DFT results

Crystal	Case	Theory	Remark	ε_vert(+1→0) − E_VBM(InP) [eV]	Energy gained by relaxing the defect in charge state 0 from the geometry of charge state +1 [eV]	ε_vert(0→+1) − E_VBM(InP) [eV]	Energy gained by relaxing the defect in charge state +1 from the geometry of charge state 0 [eV]	ΔQ (+1/0) [amu^½ Å]
substitutional P on an In site near the Al₂O₃/InP(001) interface with In-terminated InP	0.4 Å into the InP from interface 1, the upper cation-terminated (001) face of InP against Al2O3, at a site bonded to 3 O + 2 P	HSE06 hybrid DFT	one site in one model; a metastable level; a charge may be bound only by the small cell; this method missed its lab check	1.09	0.54	0.14	0.42	4.5